1. InGe2Te3 in Immm, +1.5% biaxial strain in the (001) plane: DFT (PBEsol) electronic DOS in a window of about ±0.2 eV centered on the Fermi energy 0.389 states/eV per atom, energy difference ΔE with respect to the unstrained lattice 3.473 meV/atom, direction-averaged in-plane stress σip (positive for tension) 1.382 GPa
2. Cs2HI in P4/mbm, #127, +0.5% biaxial strain in the (001) plane: PET-OMAD-S+D3(BJ) (machine-learned potential) lowest optical-branch frequency at the BZ center (negative for an imaginary mode) -45.55 cm-1
3. HgP2 in P63/mmc, #194, +2% biaxial strain in the (0001) plane: HSE06+D3 calculated VBM–CBM gap 0.54 eV
4. W2MoTiTe8 in P3m1, #156: PBEsol+DMFT calculated VBM–CBM gap 0.00 eV
5. AgI3 in R-3m, at 1.5 GPa: hybrid DFT (HSE06) calculated VBM–CBM gap 0.88 eV
6. PdCl2 (palladium(II) chloride) in Pa-3, #205: PET-OMAD-S (machine-learned potential) (remark: doubtful: the cell is unstable against strain in DFT) bulk modulus K 88 GPa
7. Fe2C (diiron carbide) in I4/mcm, #140, at 12 GPa: DFT (r2SCAN) electronic DOS in a window of about ±0.2 eV centered on the Fermi energy 0.614 states/eV per atom, electron spin polarization in an energy window around EF -20.54 %, highest spin magnetic moment among all atomic sites 2.271 Bohr magnetons
8. PtCo3Ag3Cu in P-4m2: DFT-LDA net magnetic moment μ 0.66 μB per atom
9. Sc5In2N7 in C2/m, #12, C2/m order with 48% unlike pairs: PET-OMAD-S (machine-learned potential) E − E(C2/m order, 38% unlike pairs) 9.230 meV/atom
10. CuAlSiTe4 in I-4, -3% biaxial strain in the (001) plane: AK13 calculated VBM–CBM gap 1.52 eV
11. C5H10N2Te2 in C2/c, #15, at 4 GPa: r2SCAN+D3(BJ) electron effective mass 1.18 m0
12. Mn3Ni2IrSi6 in C2/m, #12: DFT (r2SCAN) average volume per atom 11.1 Å³/atom
13. CdMgO2 in I-42d, #122: SevenNet-0 (machine-learned potential) bulk modulus K 103 GPa
14. CI4 (carbon tetraiodide) in I-42m, #121: PET-OMAD-S+D3(BJ) (machine-learned potential) (remark: doubtful: it relaxed to a cell whose proportions differ from the given one's by over 8%) average volume per atom 31.0 Å³/atom
15. U3O8 (triuranium octoxide) in Cmmm, #65, +0.75% biaxial strain in the (010) plane: HISS net magnetic moment μ 0.18 μB per atom
16. Pb3Cd2Se5 in R-3m: DFT (PBEsol) (remark: without LO-TO splitting) highest optical phonon frequency at Γ 155 cm-1